First-principles data

## a 2-atom In cluster on bare θ-TaN(0001), ending in Ta, lowest form found, unreacted with the surface
r2SCAN+rVV10 results
remark: this method missed its lab check; the program warned about an electronic state; the slab's magnetism may be an artefact
energy gain per atom on clustering of isolated adatoms (positive if clustering is favorable): 0.06 eV
E_detach (one atom to an isolated adatom): 0.13 eV
binding energy per atom relative to free atoms (positive = bound): 3.54 eV

## W_4/h-BN monolayer, most favorable adsorption geometry found, cluster unreacted with the surface
HSE06+D3(BJ)//r2SCAN+rVV10 results
remark: the same calculation in r2SCAN+rVV10 missed its lab check; the flat form isn't level
energy gain per atom on clustering of isolated adatoms (positive if clustering is favorable): 3.07 eV
binding energy per atom relative to free atoms (positive = bound): 3.51 eV
energy required to break up into separate 2- and 2-atom clusters on the surface: 5.34 eV

## Mo_n (n = 4) on an α-cristobalite SiO₂(101) slab carrying 4.9 surface Si-CH₃ units per nm², most favorable adsorption geometry found, cluster unreacted with the surface
r2SCAN+rVV10 results
remark: this method missed its lab check; rests on an intact structure that is metastable against reacting with the surface
energy gain per atom on clustering of isolated adatoms (positive if clustering is favorable): 1.98 eV
E_detach (one atom to an isolated adatom): 3.50 eV
energy required to break up into separate 2- and 2-atom clusters on the surface: 2.72 eV

## Mg cluster with 4 atoms on Cu(111), most favorable adsorption geometry found, cluster unreacted with the surface
r2SCAN+rVV10 results
remark: this method missed its lab check
energy gain per atom on clustering of isolated adatoms (positive if clustering is favorable): -0.07 eV
formation energy per atom relative to the bulk metal: -0.17 eV
binding energy per atom relative to free atoms (positive = bound): 1.99 eV
energy required to break up into separate 2- and 2-atom clusters on the surface: 0.08 eV

## a 2-atom W cluster on chlorinated monoclinic HfO2(-111), with 2.3 terminal Cl and 6.9 bridging Cl per nm², lowest form found, including any reaction with the surface
DFT (PBEsol) results
remark: the same calculation in r2SCAN+rVV10 missed its lab check; may include a change of the surface itself; it reacts with the surface, and a lower structure may well be missing
energy gain per atom on clustering of isolated adatoms (positive if clustering is favorable): 0.55 eV
formation energy per atom relative to the bulk metal: 4.02 eV
binding energy per atom relative to free atoms (positive = bound): 5.12 eV

## 5-atom W cluster on the W(110) surface, most favorable adsorption geometry found, cluster unreacted with the surface
DFT (PBEsol) results
remark: the same calculation in r2SCAN+rVV10 missed its lab check
energy gain per atom on clustering of isolated adatoms (positive if clustering is favorable): 0.51 eV
E_detach (one atom to an isolated adatom): 0.53 eV
formation energy per atom relative to the bulk metal: 1.01 eV
binding energy per atom relative to free atoms (positive = bound): 8.13 eV
energy required to break up into separate 3- and 2-atom clusters on the surface: 1.29 eV

## TiN(100)-supported Sb_5 cluster (bare support), most favorable adsorption geometry found, cluster unreacted with the surface
DFT (PBEsol) results
remark: the same calculation in r2SCAN+rVV10 missed its lab check
energy gain per atom on clustering of isolated adatoms (positive if clustering is favorable): 0.20 eV
E_detach (one atom to an isolated adatom): 0.07 eV
binding energy per atom relative to free atoms (positive = bound): 3.01 eV
energy required to break up into separate 3- and 2-atom clusters on the surface: 0.92 eV

## 5-atom Sn cluster on clean Si(100), p(2×2) asymmetric-dimer reconstruction, most favorable adsorption geometry found, cluster unreacted with the surface
rev-vdW-DF2 results
remark: the same calculation in r2SCAN+rVV10 missed its lab check; may include a change of the surface itself; the flat form isn't level
energy gain per atom on clustering of isolated adatoms (positive if clustering is favorable): 0.53 eV
E_detach (one atom to an isolated adatom): 1.05 eV